When Li6MnV3(PO4)6 (P1) is calculated with r2SCAN+U, the EFG V_zz (Mn) is 1.64 ×10²¹ V/m², the EFG asymmetry (Mn) is 0.32, the Mn quadrupolar coupling magnitude is 13.1 MHz and the highest Mn NQR frequency is 3.86 MHz.